DFT results

Within PBEsol, a substitutional Pb impurity at the In site (site 3 of 3) in Al3In3P5As (space group No. 156) (1 in 12) (remark: doubtful: the moment doesn't fit the electron count, so bands are partly filled on this k-mesh) is found to have a net spin magnetic moment per cell of 0.556 μB and a maximum site-projected spin moment of 0.062 μB. A neutral native N interstitial in Mg3NF3 (space group No. 221) (28-atom cell) was studied in AM05, where its net spin magnetic moment per cell equals 1 μB and its maximum site-projected spin moment equals 0.302 μB. A substitutional C impurity at the N site (site 1 of 3) in AlGa5N6 (space group No. 157) (5.56% C) was studied in AM05 (remark: doubtful: the moment doesn't fit the electron count, so bands are partly filled on this k-mesh), where its net spin magnetic moment per cell equals 0.767 μB and its maximum site-projected spin moment equals 0.269 μB. Within PBE, a substitutional C impurity at the N site (site 3 of 4) in Si2GeN4 (space group No. 11) (1 in 16) is found to have a net spin magnetic moment per cell of 1 μB and a maximum site-projected spin moment of 0.372 μB. A neutral Mg vacancy (4-fold site) in Sn3Mg2O8 (space group No. 186) (26-atom cell) was studied in LDA, where its net spin magnetic moment per cell equals 2 μB and its maximum site-projected spin moment equals 0.361 μB. Within PBE, a neutral Tl vacancy in Tl2SiF6 (space group No. 225) (36-atom cell) is found to have a net spin magnetic moment per cell of 0.999 μB and a maximum site-projected spin moment of 0.444 μB. A neutral Sb vacancy in ordered GaAs0.75Sb0.25 (space group No. 160) (32-atom cell) was studied in LDA (remark: doubtful), where its net spin magnetic moment per cell equals 0.406 μB and its maximum site-projected spin moment equals 0.082 μB. A neutral Bi-on-Ba antisite (site 2 of 2) in Ba2BiSbO4Cl2 (space group Amm2) (30-atom cell) was studied in r2SCAN, where its net spin magnetic moment per cell equals 1 μB and its maximum site-projected spin moment equals 0.316 μB. Within PBEsol, a neutral In vacancy in InAlN2 (space group P3m1) (36-atom cell) is found to have a net spin magnetic moment per cell of 2.997 μB and a maximum site-projected spin moment of 0.444 μB. A substitutional Pb impurity at the Au site in AuNa5O2S (space group No. 123) (1 in 4) was studied in PBE, where its net spin magnetic moment per cell equals 1 μB and its maximum site-projected spin moment equals 0.117 μB. A substitutional N impurity at the O site (next to 1 Si and 2 Sn) in ordered Sn0.75Si0.25O2 (space group No. 65) (1 in 16) was studied in revPBE+D3(BJ), where its net spin magnetic moment per cell equals 1 μB and its maximum site-projected spin moment equals 0.309 μB. A substitutional Bi impurity at the Si site in beta-Si3N4 (space group No. 176) (1 in 12) was studied in r2SCAN+rVV10 (remark: doubtful), where its net spin magnetic moment per cell equals 0.500 μB and its maximum site-projected spin moment equals 0.103 μB. Within PBEsol, a neutral Ti vacancy in cubic BaTiO3 (space group Pm-3m) (35-atom cell) (remark: doubtful) is found to have a net spin magnetic moment per cell of 4 μB. A neutral Si vacancy (site 1 of 2) in ordered Ge0.5Si2.5N4 (space group No. 82) (28-atom cell) was studied in PBE, where its net spin magnetic moment per cell equals 4 μB and its maximum site-projected spin moment equals 0.436 μB. Within PBEsol+U, a substitutional Ga impurity at the C site in FeMnC2O6 (space group No. 148) (1 in 8) (remark: not the ground state) is found to have a net spin magnetic moment per cell of 36.94 μB and a maximum site-projected spin moment of 4.658 μB. Within PBEsol, a substitutional B impurity at the Ge site (site 2 of 2) in ordered Sn0.25Ge0.5Si0.25O2 (space group No. 44) (16.7% B) (remark: doubtful) is found to have a net spin magnetic moment per cell of 0.926 μB. A substitutional P impurity at the Se site in Sn2SeO3 (space group No. 166) (1 in 4) was studied in r2SCAN, where its net spin magnetic moment per cell equals 0.999 μB and its maximum site-projected spin moment equals 0.334 μB. Within r2SCAN+D3(BJ), a neutral Ga vacancy (site 2 of 4) in GaS (space group P63mc) (48-atom cell) (remark: doubtful: the moment doesn't fit the electron count, so bands are partly filled on this k-mesh) is found to have a net spin magnetic moment per cell of 0.625 μB and a maximum site-projected spin moment of 0.036 μB. Within PBE, a neutral Mg vacancy (site 2 of 3) in CdMg5O6 (space group No. 12) (24-atom cell) is found to have a net spin magnetic moment per cell of 2 μB and a maximum site-projected spin moment of 0.233 μB. A substitutional Zn impurity at the Bi site in Bi2DyO4Cl (space group No. 123) (1 in 8) was studied in PBE, where its net spin magnetic moment per cell equals 21 μB and its maximum site-projected spin moment equals 4.946 μB. Within PBE+D3(BJ), a substitutional Te impurity at the Br site in ordered TiNCl0.5Br0.5 (space group No. 25) (1 in 4) (remark: doubtful: the moment doesn't fit the electron count, so bands are partly filled on this k-mesh) is found to have a net spin magnetic moment per cell of 0.516 μB and a maximum site-projected spin moment of 0.151 μB. Within r2SCAN, a neutral Mg vacancy in MgZnO2 (space group I41/amd) (32-atom cell) (remark: doubtful: the moment doesn't fit the electron count, so bands are partly filled on this k-mesh) is found to have a net spin magnetic moment per cell of 1.125 μB and a maximum site-projected spin moment of 0.128 μB. A substitutional Pb impurity at the Cr site in ordered Na0.5Li0.5CrF4 (space group No. 71) (1 in 6) was studied in WC, where its net spin magnetic moment per cell equals 14 μB and its maximum site-projected spin moment equals 2.753 μB. Within PBEsol, neutral Nb on the La site in NbLaBa2O6 (space group No. 12) (40-atom cell) (remark: doubtful: the moment doesn't fit the electron count, so bands are partly filled on this k-mesh) is found to have a net spin magnetic moment per cell of 0.884 μB and a maximum site-projected spin moment of 0.220 μB. Within r2SCAN, a substitutional Eu impurity at the In site in Ga2Al3InN6 (space group No. 8) (1 in 4) is found to have a net spin magnetic moment per cell of 6 μB and a maximum site-projected spin moment of 5.902 μB. Within HSE03, As substituting for O (site 2 of 3) in Ba3Zr2O7 (space group I4/mmm) (14.3% As) (remark: doubtful) is found to have a net spin magnetic moment per cell of 0.333 μB and a maximum site-projected spin moment of 0.137 μB. A neutral Al vacancy in AlGa2As3 (space group No. 156) (54-atom cell) was studied in r2SCAN (remark: doubtful: the moment doesn't fit the electron count, so bands are partly filled on this k-mesh), where its net spin magnetic moment per cell equals 1.251 μB and its maximum site-projected spin moment equals 0.146 μB. Within r2SCAN, a substitutional Cd impurity at the Al site (site 1 of 2) in ordered Sc0.2In0.4Al0.4N (space group No. 160) (25% Cd) is found to have a net spin magnetic moment per cell of 0.909 μB and a maximum site-projected spin moment of 0.609 μB. A substitutional F impurity at the O site in O3-CrNaO2 (space group No. 166) (1 in 14) was studied in PBEsol (remark: not the ground state), where its net spin magnetic moment per cell equals 22 μB and its maximum site-projected spin moment equals 2.593 μB. A substitutional B impurity at the Ge site in β-Ge3N4 (1 in 12) was studied in PBE (remark: doubtful), where its net spin magnetic moment per cell equals 0.304 μB and its maximum site-projected spin moment equals 0.178 μB. Within SCAN, a substitutional Te impurity at the P site (site 1 of 2) in Al3AsP2 (space group No. 156) (1 in 18) (remark: doubtful) is found to have a net spin magnetic moment per cell of 0.249 μB and a maximum site-projected spin moment of 0.005 μB. Within PBEsol, a substitutional O impurity at the H site in ordered K0.5Rb0.5H (space group No. 123) (25% O) is found to have a net spin magnetic moment per cell of 0.936 μB and a maximum site-projected spin moment of 0.312 μB.